Mn2Ga2Se5 (P-3m1), isolated sheet, 2 layers by DFT (r2SCAN) (remark: not the ground state) => calculated energy gap 0.0 eV
Y2HfN3 (P-3m1), neutral C at an interstitial site, 24-atom cell by DFT (r2SCAN) => density of states within about 0.4 eV of the Fermi energy 0.148 states/eV per atom
Mg7ZnO8 (Pmmm), neutral Mg vacancy (site 3 of 4), 32-atom cell by DD-r²SCANH (remark: doubtful: the moment doesn't fit the electron count, so bands are partly filled on this k-mesh) => calculated electronic gap between occupied and empty levels 0.000 eV, M_tot per cell 1 μB, maximum spin magnetic moment on a single atom 0.124 μB
Ga5Al3P2As6 (Pm), neutral Ga vacancy (site 2 of 5), 32-atom cell, from the pure elements by vdW-DF-cx (remark: doubtful: it includes the strain energy of another functional's geometry) => energy of formation 3.1 eV